- PbTaO3 (Pm-3m, No. 221): HSE06 computed band gap 0.00 eV